Simulation summary

* N$_{3}$S$_{3}$F$_{3}$ (#148): HSE06+D3 theoretical smallest direct gap 5.65 eV, calculated density 2.33 g/cc, formation energy with respect to competing phases 413 meV/atom; vs measured: N3S3F3 (tetragonal, P-421c): density 2.326 g/cm³ (293 K)
* Sc$_{6}$GaTe$_{3}$S$_{2}$ (#12): r2SCAN+rVV10 calculated density 4.99 g/cc, formation energy with respect to competing phases 44 meV/atom, cohesive energy E$_{c}$ 5.00 eV atom⁻¹, electronic DOS g(E$_{F}$) 0.47 per eV per atom